Formula, Symmetry, System, Theory, Remark, Result
ordered Hf0.5Zr0.5O2, No. 4, "S-on-O substitution, ordered alloy, Wyckoff position 2a, neighbors: 2 Zr + 1 Hf + 1 O, mean distance 2.21 Å", hybrid DFT (HSE06), an unsure finite-size correction; a charge may not be stable; the host's gap may be too narrow, charge-state transition level (6+/2+) referenced to the VBM 1.56 eV; charge-state transition level (6+/2+) under the CBM 4.18 eV
4H-SiC, -, "B-on-Si substitution neighboring a Mg-on-Si substitution, kk configuration on Si sites, total magnetic moment 2 μ_B for q = +1 and 3 μ_B for q = 0", DD-r²SCAN, the spin is unsure, charge-state transition level (+/0) referenced to the VBM 0.30 eV; charge-state transition level (+/0) under the CBM 3.21 eV
alpha-Al2O3, R-3c, "interstitial Rh, in its lowest form at each charge", hybrid DFT (HSE06), not checked against measurements, charge-state transition level (3+/2+) referenced to the VBM 3.36 eV; pressure coefficient of ε(+3/+2) − E_V -9 meV/GPa; ∂(E_CBM − ε(+3/+2))/∂P 61 meV/GPa
polar orthorhombic HfO2, No. 29, "Si-on-Hf substitution, net magnetization 1 μB (q = +1), 0 μB (q = 0)", HISS, this method missed its lab check, charge-state transition level (+/0) referenced to the VBM 1.49 eV; charge-state transition level (+/0) under the CBM 5.48 eV